Calculated properties

Task: estimate the r2SCAN meta-GGA result for a slab model of the (100) surface of YPd$_2$Ga (about 7 Å thick, with Si for the outermost Ga).
Answer: E$_{vac}$ − E$_F$ 4.3 eV

Task: estimate the r2SCAN+SOC result for CdSe (Pmmn) (remark: doubtful: it includes the strain energy of another functional's geometry).
Answer: heat of formation -0.7 eV per atom
Measurements on CdSe (P63mc) find a formation enthalpy of -32.6 kcal/mol, or -0.707 eV/atom (300 K).

Q: What does BEEF-vdW give for substitutional platinum on the iridium site (site 2 of 2) in Zr$_2$CrIr$_2$CuAl$_2$ (P$\bar{4}$m2) (1 in 8) (remark: doubtful: it includes the strain energy of another functional's geometry)?
A: The ΔE$_{sub}$ is -0.1 eV.

Q: What does GGA-PBEsol give for Y$_8$RuIrSe$_6$ (Immm)?
A: The heat of formation is -1.5 eV per atom.

Q: What does PBEsol+DMFT give for a neutral cobalt-site vacancy (next to 6 Co and 6 Ni) in Co$_7$Ni$_2$ (P$\bar{3}$1m) (27-atom cell)?
A: The largest persistent d-electron local moment in the paramagnet is 0.953 μB and the largest instantaneous d-electron local moment is 1.675 μB.

Task: estimate the r2SCAN meta-GGA result for Mg substituting for Zn in ZnMoO4 (P2/c) (1 in 8).
Answer: ΔE$_{sub}$ -3.0 eV

Task: estimate the WC result for CuAuAl$_2$Se$_4$ (I$\bar{4}$).
Answer: bulk modulus B$_0$ 70 GPa

Q: What does HSE06+D3(BJ) give for substitutional phosphorus on the silicon site (next to 1 Si and 3 Te) in Si$_2$Te$_2$I (P$\bar{1}$) (1 in 12) (remark: doubtful)?
A: The computed largest E$_g$ near the Fermi energy is 0.780 eV.

Task: estimate the HSE06+D3(BJ) result for AuI (C2/m).
Answer: computed electronic band gap 2.1 eV

Q: What does r2SCAN+SOC give for BaSrZnAl (R3m) (remark: doubtful: it includes the strain energy of another functional's geometry)?
A: The heat of formation is -0.2 eV per atom.

Q: What does GGA-PBEsol give for a Ge$_2$Te$_3$(11$\bar{2}$0) slab (R$\bar{3}$m) (10.1 Å film)?
A: The average nearest-neighbor distance ⟨d$_{NN}$⟩ is 2.709 Å, the z$_{max}$ − z$_{min}$ of the slab's atomic positions is 8.579 Å and the closest atom–atom distance is 2.608 Å.

Task: estimate the OFR2 result for NbWMoSe$_6$ (Cm).
Answer: D(E) averaged from about 0.2 eV below to about 0.2 eV above E$_F$ 0.413 states/eV per atom

Q: What does r2SCAN+rVV10 give for substitutional zinc on the cobalt site in a sheet of CoAlCl$_6$ (1 in 4)?
A: The E$_{vac}$ − E$_F$ is 7.8 eV.

Task: estimate the r2SCAN meta-GGA result for a Zr$_2$IrP(001) slab (P2$_1$/m) (14.1 Å film).
Answer: E$_{vac}$ − E$_F$ 2.3 eV

Task: estimate the GGA-PBEsol result for a slab model of the (100) surface of Co$_2$PtSi$_2$ (about 13 Å thick (on the ordered crystal's own axes), with Ru for the outermost Co).
Answer: computed electronic band gap 0.0 eV

Task: estimate the GGA-PBEsol result for TiPd$_5$Cu$_2$ (I4/mmm).
Answer: heat of formation -0.4 eV per atom

Q: What does r2SCAN meta-GGA give for a neutral Ti vacancy in TiCo (Pnma) (32-atom cell)?
A: The average outward relaxation of the first-neighbor shell around the defect is -0.225 Å and the largest atomic shift in the host crystal is 0.890 Å.

Task: estimate the GGA-PBEsol result for Co3Pd (Pm-3m).
Answer: D(E) averaged from about 0.2 eV below to about 0.2 eV above E$_F$ 1.131 states/eV per atom, Fermi velocity averaged over the Fermi surface 2.953 10⁵ m/s, spin polarization near E$_F$ -75.66 %, shear modulus (VRH average) 109.2 GPa, Young's modulus (Voigt–Reuss–Hill average) 280.4 GPa and C11 306.9 GPa

Task: estimate the TASK result for MnAu$_5$Al (P4/mmm).
Answer: net magnetic moment μ 0.7 μB/atom

Q: What does r2SCAN meta-GGA give for Fe$_3$Co$_3$Ni (I4mm)?
A: The net magnetic moment μ is 2.1 μB/atom.

Task: estimate the GGA-PBEsol result for the (11-20) surface of Cd2SSe (P3m1) (6.3 Å film).
Answer: electron affinity 4.1 eV

Q: What does r2SCAN-L give for Tl8S2TeSe (P-1) (remark: doubtful: it includes the strain energy of another functional's geometry)?
A: The alloy formation enthalpy from the C2/m parent compounds Tl$_4$SSe and Tl$_4$STe is 1.824 meV per atom.

Q: What does PET-OMAD-S (machine-learned potential) give for GaB4P4Sb (I-4)?
A: The C44 is 112.7 GPa, the Poisson's ratio (Voigt–Reuss–Hill average) is 0.206, the hardness (Vickers, empirical estimate) is 14.43 GPa, the polycrystalline longitudinal sound velocity is 7.805 km/s, the transverse wave speed c$_T$ in a polycrystalline solid is 4.749 km/s and the Debye temperature Θ$_D$ from the average sound velocity is 647.2 K.

Q: What does r2SCAN+SOC give for substitutional lead on the magnesium site in Ba$_2$MgAl$_7$ (P$\bar{4}$m2) (1 in 4)?
A: The D(E) averaged from about 0.4 eV below to about 0.4 eV above E$_F$ is 0.267 states/eV per atom.